formula & symmetry & method & result \\
\hline
LaPtAl & P$\bar{6}$2m & DFT (r2SCAN) & ε″ (interband, 0.5 eV) 67; ε″ (interband, 0.75 eV) 42; ε″ (interband, 1 eV) 31; ε″ (interband, 1.25 eV) 25; ε″ (interband, 1.5 eV) 24; ε″ (interband, 2 eV) 16 \\
InSnF$_4$ & P$\bar{1}$ & DFT (r2SCAN) & 5s orbital population per In atom (occupied states) 1.7; indium 5s band centre (filled states only, valence band top at zero) -1.70 eV; 5p orbital population per In atom (occupied states) 0.6; indium 5p band centre (filled states only, valence band top at zero) -3.33 eV; 5s orbital population per Sn atom (occupied states) 1.2; tin 5s band centre (filled states only, valence band top at zero) -5.49 eV \\
AlMoBr$_7$ & Pc & r²SCAN+U+rVV10 & net magnetization 0.2 μB per atom \\
Na$_2$BiSbS$_4$ & P2/m & DFT (r2SCAN) & 6s orbital population per Bi atom (occupied states) 2.0; bismuth 6s band centre (filled states only, valence band top at zero) -9.97 eV; 6p orbital population per Bi atom (occupied states) 2.1; 5s orbital population per Sb atom (occupied states) 2.0; antimony 5s band centre (filled states only, valence band top at zero) -7.72 eV; 5p orbital population per Sb atom (occupied states) 2.2 \\
Y$_4$PdPt$_5$ & C2/m & DFT (r2SCAN) & resistivity–mean free path product along the worst axis 23.5 ×10⁻¹⁶ Ω m² \\
Sc$_6$Cu$_5$Ge & Immm & DFT (r2SCAN) & formation energy from the elements -0.4 eV atom⁻¹ \\
Ge$_3$AsTe$_4$ & Imm2 & r²SCAN+rVV10 & unscreened Drude plasma frequency ħω_p 4.73 eV; smallest principal value of unscreened ħω_p 4.53 eV; lowest bulk plasmon energy 5.80 eV; negative of the ratio of the real to the imaginary part of the permittivity at 633 nm 0.70; solar absorptance at zero transmittance 23 %; T$_{lum}$ (film thickness 10 nm) 11 % \\
Fe$_{13}$O$_{14}$ & R$\bar{3}$ & hybrid DFT (HSE06) & largest absolute integrated magnetization in any Fe atomic sphere 4.01 μ_B \\